Computed values

| formula | system | functional | remark | EB(O 1s) (adsorbate-free surface E_vac = 0, calibrated to one experimental line) [eV] | O 1s BE shift from the substrate signal [eV] |
|---|---|---|---|---|---|
| hydroxylated α-cristobalite SiO2(101) (single silanols, 4.9 OH/nm²) | surface O atom (bonded to H and Si, and to Hf of the adsorbate; level with the adsorbate-free surface's top heavy atom) beside the adsorbed product of the step O-H* + Hf(OMe)4 → O-Hf(OMe)3* + MeOH, θ = 0.61 nm⁻² | PBEsol ΔSCF on r2SCAN+rVV10 geometries | its lab check passed, but had no case like this; the product may have lower forms | 539.41 | 1.47 |